First-principles data

Q: What does r²SCAN+rVV10 give for Cs2TcICl5 (I4mm)?
A: The distance to the next valence band of its spin is 0.00 eV.

Task: estimate the r²SCAN+rVV10 result for BaLaAgTe2S (Cmcm).
Answer: mean Bader charge (Ag) 0.11 e, mean Bader charge (Ba) 1.44 e, mean Bader charge (La) 1.78 e, mean Bader charge (Te) -1.07 e and mean Bader charge (S) -1.19 e

Q: What does DFT (r2SCAN) give for LiTlTcF6 (P-31c, no. 163)?
A: The mean spins with what they induce (Tc) is 3 μB.

Q: What does DFT (r2SCAN) give for Y2Ge2O7 (P-1)?
A: The mean Bader charge (Y) is 2.31 e, the mean Bader charge (Ge) is 2.45 e and the mean Bader charge (O) is -1.36 e.

Task: estimate the DFT (r2SCAN) result for Sr2Rh4Bi3 (Cmce, no. 64).
Answer: field gradient Vzz (Sr) 4.09 ×10²¹ V/m², field gradient's asymmetry (Sr) 0.17, quadrupole coupling size (Sr) 30.2 MHz and highest NQR line (Sr) 5.02 MHz

Q: What does DFT (r2SCAN) give for MgTi4Ir5 (P4/mmm, no. 123)?
A: The formation energy is -0.89 eV/atom.

Q: What does r²SCAN+rVV10 give for C10H4Cl4N2O2 (C2/c, no. 15)?
A: The electron mass (along b) is 2.4 m_e, the electron mass (at 6° from the normal to the bc plane) is 8.4 m_e and the electron mass (at 6° from c) is 12 m_e.

Q: What does DFT (r2SCAN) give for Ti8Ni3Pd (P4/mmm, no. 123)?
A: The field gradient Vzz (Pd) is -4.27 ×10²¹ V/m², the field gradient's asymmetry (Pd) is 0.00, the quadrupole coupling size (Pd) is 68.1 MHz and the highest NQR line (Pd) is 20.4 MHz.

Q: What does r²SCAN+U+rVV10 give for CsYVCl6 (P312, no. 149)?
A: The mean spins with what they induce (V) is 3 μB.

Task: estimate the DFT (r2SCAN) result for TbNiGe (Pnma, no. 62).
Answer: plasma frequency 3.46 eV, rms Fermi velocity 3.69 ×10⁵ m/s, resistivity times mean free path 16.1 ×10⁻¹⁶ Ω m², lowest plasma frequency 3.03 eV, highest plasma frequency 4.13 eV and resistivity times mean free path along best axis 10.9 ×10⁻¹⁶ Ω m²

Q: What does DFT (r2SCAN) give for RhSbTe (P21/c, no. 14)?
A: The reflectance (450 nm) is 53 %, the reflectance (550 nm) is 51 %, the reflectance (633 nm) is 52 % and the reflectance (650 nm) is 52 %.

Task: estimate the DFT (r2SCAN) result for BaLaReN4 (P21/m, no. 11).
Answer: volume 18.9 Å³/atom